formula; symmetry; system; functional; remark; result
Fr2CuF6; Fm-3m; -; r²SCAN; -; "spin polarisation near the Fermi level 99.74 %; largest spin moment on one atom 0.623 μB"
Cu2Au8Mn; -; (110) surface slab, ca. 8 Å thick, in the ordered crystal's own setting, outermost Au sites occupied by Pd; PBEsol; doubtful; spin polarisation near the Fermi level -12.03 %
Cu2ScO4; C2/c; -; r2SCAN+D3(BJ)-ATM; -; "spin polarisation near the Fermi level 89.42 %; largest spin moment on one atom 0.349 μB"
EuIn4; -; (110) film, about 9 Å thick, with Tl for the outermost In; r²SCAN; doubtful; spin polarisation near the Fermi level 18.01 %
Pt3Mn; P6_3/mmc; (0001) surface, 11.2 Å slab; PBEsol; doubtful; spin polarisation near the Fermi level 10.93 %
L21 SnRu2Mn; -; (110) surface, 4.3 Å slab; PBEsol; "not the ground state; doubtful"; spin polarisation near the Fermi level 36.41 %
Al5Fe2Ti; I4/mmm; (100) surface, 3.9 Å slab; r²SCAN; -; "spin polarisation near the Fermi level 3.11 %; largest spin moment on one atom 2.696 μB"
Cu2NiPt; I-4m2; Co replacing Cu (Co_Cu) (site 1 of 2), x_Co = 25%; PBEsol; -; "spin polarisation near the Fermi level -40.51 %; net spin moment of the cell 3.023 μB; largest spin moment on one atom 1.737 μB"
cubic perovskite FeSrO3; -; P replacing O (P_O), sublattice concentration 1/24; r²SCAN; doubtful; "spin polarisation near the Fermi level -15.69 %; net spin moment of the cell 34.77 μB"
V2MgO4; I4_1/amd; Ta replacing Mg (Ta_Mg), sublattice concentration 1/4; optB88-vdW; not the ground state; "spin polarisation near the Fermi level 70.07 %; net spin moment of the cell 18.12 μB; largest spin moment on one atom 2.081 μB"
Fe2CoNi3; Cmmm; (010) surface, 5.2 Å film; r2SCAN+rVV10; doubtful; spin polarisation near the Fermi level -72.70 %
TiFe2Al; P4/mmm; -; v2-sregTM; doubtful: the average over energy may be far from the value at the Fermi level itself, and can even change the other way; spin polarisation near the Fermi level -53.02 %
Cr2Se3; P-31c; -; r²SCAN; doubtful: the average over energy may be far from the value at the Fermi level itself, and can even change the other way; spin polarisation near the Fermi level 86.44 %
PtCu3; Pm-3m; Cr substituting for Pt, 1 in 8; r2SCAN+rVV10; -; "spin polarisation near the Fermi level 6.49 %; net spin moment of the cell 4.599 μB; largest spin moment on one atom 3.605 μB"
Co2USi2; Fmmm; neutral U vacancy (V_U), supercell size: 30 atoms; PBEsol; -; spin polarisation near the Fermi level 5.96 %
antiperovskite Co3MgC; Pm-3m; Pb replacing Mg (Pb_Mg), sublattice concentration 1/8; optPBE-vdW; -; "spin polarisation near the Fermi level -18.72 %; largest spin moment on one atom 0.340 μB"
PbFe3Ba4O12; Im-3m; Ca replacing Ba (Ca_Ba), sublattice concentration 1/8; PBEsol; doubtful; spin polarisation near the Fermi level -41.68 %
Fe3O4; Amm2; Ca substituting for Fe (site 1 of 2), 1 in 18; HSE06; -; "spin polarisation near the Fermi level -33.01 %; net spin moment of the cell 4 μB; largest spin moment on one atom 4.109 μB"
SnRh2Cr; I4/mmm; neutral Rh on the Sn site (Rh_Sn), supercell size: 32 atoms; r2SCAN+rVV10; -; "spin polarisation near the Fermi level -8.82 %; net spin moment of the cell 2.106 μB; largest spin moment on one atom 3.277 μB"
FeCu8; I4/mmm; (100) surface, 7.6 Å film; PBEsol; "not the ground state; doubtful"; spin polarisation near the Fermi level -41.16 %
Ga2CrSb2; Ibam; (010) surface, 11.7 Å slab; HSE06; doubtful; spin polarisation near the Fermi level 23.32 %
CrTiHfN3; P3m1; (11-20) surface, 4.6 Å film; PBEsol; not the ground state; spin polarisation near the Fermi level 55.31 %
NiYbSb half-Heusler; -; neutral Yb on the Ni site (Yb_Ni), supercell size: 24 atoms; PBEsol; -; "spin polarisation near the Fermi level -15.59 %; largest spin moment on one atom 0.222 μB"
Ni4MnCe; F-43m; Sm replacing Ce (Sm_Ce), sublattice concentration 1/4; HSEsol; doubtful: the run may have ended in a false, metastable or unconverged electronic or spin state; "spin polarisation near the Fermi level -12.30 %; net spin moment of the cell 28.15 μB"